{"formula": "a 2-atom Ir cluster on fluorinated α-Al2O3(0001), with 15.3 bridging F per nm²", "case": "lowest flat-lying form", "xc": "r2SCAN+rVV10", "shortest Ir-Ir distance in the cluster [Å]": 2.18, "shortest distance to a surface F atom [Å]": 3.28, "Σq_Bader over the cluster atoms [e]": 0.05, "net spin magnetisation of the cluster by Hirshfeld partitioning [μ_B]": 4.0, "adhesion energy of the cluster to the support, without cluster relaxation energy (positive = attractive) [eV]": 0.29}